delta-Ni₃Sb, +2% uniaxial deformation along [001] by DFT-PBEsol -> density of states within about 0.2 eV of the Fermi level 0.776 states/eV per atom
Hf3Ta3Al6C10 (P-3m1) by DFT-PBEsol -> density of states within about 0.4 eV of the Fermi level 0.182 states/eV per atom
defect chalcopyrite zinc indium telluride by PBE+D3(BJ) -> hole mass (harmonic mean over directions) 0.185 m_e
copper indium oxide (CuInO₂) (P4mm, #99), pressurized to 4 GPa by TPSS -> calculated band gap 0.00 eV
InAuO (Cmme, #67) by DFT-PBE -> volume 21.6 Å³ per atom
GdB₂C₂ (P4/mbm, #127) by DFT-r2SCAN -> magnetic moment 1.42 μB per atom
GeSi₂O₆ (C2, #5), (001) in-plane biaxial strain of -2% by HSE06@PBE -> calculated band gap 6.76 eV
HfZr₂N₃ (Cm, #8), +2.4% uniaxial deformation along [001] by PET-OMAD-S (machine-learned potential) -> energy relative to the unstrained cell 6.770 meV/atom, uniaxial stress, positive in tension 7.515 GPa
TaTiWC3 (I4mm) by DFT-PBE -> density 11.66 g/cm³, mean distance to the nearest neighbour 2.143 Å, lattice constant a 3.107 Å, lattice constant c 13.24 Å, mean distance from the Ti site to its 6 nearest neighbours 2.199 Å
ordered Sn₀.₂₅Ge₀.₁₂₅Si₀.₆₂₅ (Pmm2, #25) by DFT-PBE -> shear modulus (Hill average) 46.05 GPa, Young's modulus (Hill average) 112.2 GPa
Ba₂TiSnO₆ (P4/mmm, #123), pressurized to 10 GPa by DFT-PBEsol -> volume 12.6 Å³ per atom
nickel diarsenide (NiAs₂) (C2/c, #15), +3% uniaxial deformation along [001] by DFT-PBEsol (remark: without LO-TO splitting) -> highest zone-center phonon 305 cm⁻¹